compound & symmetry & theory & unit cell dimension a [Å] & unit-cell parameter b [Å] & unit cell dimension c [Å] & density [g/cm³] & average nearest-neighbor distance ⟨dNN⟩ [Å] & average distance between Ru and its 12 nearest neighbours [Å] \\
\hline
Ir3Ru & Fmmm & DFT (PBEsol) & 5.389 & 5.391 & 7.633 & 20.30 & 2.695 & 2.696 \\